Calculated properties

We ran HISS on B on Si's site with added H near the interface of SiO2 on Si(001) (3.7 Å into the Si from interface 1) (remark: one site in one model; not checked against measurements) and found that its passivation reaction energy referenced to molecular H$_{2}$ (E$_{F}$ at Si mid-gap, negative = exothermic) is 0.30 eV.
We ran HISS on an O vacancy with added H near the interface of amorphous HfO2 on amorphous InGaZnO4 (0.0 Å into the amorphous HfO2 from interface 1) (remark: one site in one model; includes a wider rearrangement of the stack; a lower structure may be missing; the passivant doesn't stay bonded at the defect; its depth differs with its charge; not checked against measurements) and found that its passivation reaction energy at the midgap Fermi level of amorphous InGaZnO$_{4}$, chemical potential set by H$_{2}$ molecules (negative if exothermic) is -2.29 eV.
We ran r²SCAN on defect complex of Al_Ga and H near the interface of amorphous Al$_{2}$O$_{3}$ on amorphous InGa$_{3}$Zn$_{2}$O$_{8}$ (2.1 Å into the a-InGa$_{3}$Zn$_{2}$O$_{8}$ from interface 1) (remark: one site in one model; not checked against measurements) and found that its passivation reaction energy at the midgap Fermi level of amorphous InGa$_{3}$Zn$_{2}$O$_{8}$, chemical potential set by H$_{2}$ molecules (negative if exothermic) is -1.48 eV.
When Sn on Zn's site with added H near the interface of amorphous Al2O3 on amorphous InGaZn4O7 (6.8 Å into the amorphous InGaZn4O7 from interface 1) is calculated with HISS (remark: one site in one model; not checked against measurements), the passivation reaction energy at the midgap Fermi level of amorphous InGaZn$_{4}$O$_{7}$, chemical potential set by H$_{2}$ molecules (negative if exothermic) is -1.32 eV.
When a Ga vacancy with added 3 H near the interface of amorphous Al2O3 on amorphous InGaZnO4 (0.4 Å into the amorphous InGaZnO4 from interface 1) is calculated with HISS (remark: one site in one model; includes a wider rearrangement of the stack; not checked against measurements), the passivation reaction energy at the midgap Fermi level of amorphous InGaZnO$_{4}$, chemical potential set by H$_{2}$ molecules (negative if exothermic) is -6.17 eV.
When W on In's site with added H near the interface of amorphous Al2O3 on amorphous In3GaZn2O8 (2.5 Å into the amorphous In3GaZn2O8 from interface 1) is calculated with HSE (remark: one site in one model; includes a wider rearrangement of the stack; its depth differs with its charge; not checked against measurements), the passivation reaction energy at the midgap Fermi level of amorphous In$_{3}$GaZn$_{2}$O$_{8}$, chemical potential set by H$_{2}$ molecules (negative if exothermic) is -2.53 eV.
We ran r²SCAN on V_O with added H near the a-HfO$_{2}$/a-InGaZn$_{4}$O$_{7}$ interface (6.7 Å into the a-InGaZn$_{4}$O$_{7}$ from interface 1) (remark: one site in one model; a lower structure may be missing; the passivant doesn't stay bonded at the defect; includes a wider rearrangement of the stack; its depth differs with its charge; not checked against measurements) and found that its passivation reaction energy at the midgap Fermi level of amorphous InGaZn$_{4}$O$_{7}$, chemical potential set by H$_{2}$ molecules (negative if exothermic) is -1.16 eV.
We ran r²SCAN on an O dangling bond (backed by one Si) with added H near the interface of SiO2 on Si0.75Ge0.25(001) strained to Si (5.4 Å into the amorphous SiO2 from interface 1) (remark: one site in one model; a lower structure may be missing; the same calculation in HSE06 missed its lab check) and found that its ΔE$_{rxn}$ for passivation at E$_{F}$ = (E$_{C}$ + E$_{V}$)/2 of Si$_{0.75}$Ge$_{0.25}$ (molecular H$_{2}$ reservoir, negative = exothermic) is -2.10 eV.